Simulation summary

[r²SCAN+rVV10+SOC] SnCa2Ba3S6 in C2, No. 5: formation energy per atom = -2.12 eV atom⁻¹
[HSE] BaZnGaSn2 in I-4m2 (remark: doubtful: it includes the strain energy of another functional's geometry): formation energy per atom = -0.40 eV atom⁻¹
[PET-OMat-S (machine-learned potential)] PtIrNiCr in Pmmm, No. 47: formation energy per atom = -0.14 eV atom⁻¹
[HSE] SnAlCu in F-43m, No. 216: formation energy per atom = -0.04 eV atom⁻¹